Simulation summary

Compound & Space group & Functional & Remark & Conduction-band effective mass [m₀] \\
\hline
GaAlSc$_{8}$Y$_{2}$N$_{12}$ & Cm & r2SCAN+rVV10 & doubtful & 0.30 \\
Ag$_{2}$SrTe$_{2}$ & P$\bar{3}$m1 & HISS & - & 0.15 \\
Cs2TlAs & P21/m & TASK & - & 0.67 \\
BiCdRbCl$_{6}$ & P312 & r2SCAN & - & 1.19 \\
In$_{2}$Al$_{3}$LiS$_{4}$Se$_{4}$ & P$\bar{4}$ & PBEsol & - & 0.22 \\
TiCaBaSe$_{4}$ & P2$_{1}$/m & PBEsol & - & 1.01 \\
Ba3SiS2O3 & R3m & r2SCAN+D3(BJ) & doubtful & 1.20 \\
HfAg$_{2}$Cl$_{6}$ & P$\bar{3}$1m & r2SCAN+rVV10 & doubtful & 0.98 \\